According to DFT (r2SCAN), diffusion of the pair of substitutional P and a vacancy on Si sites along the (211) twin boundary in C11b WSi2 (remark: not checked against measurements) has an E$_{segr}$ vs the same defect in bulk WSi$_{2}$ (<0 = bound) of -0.69 eV.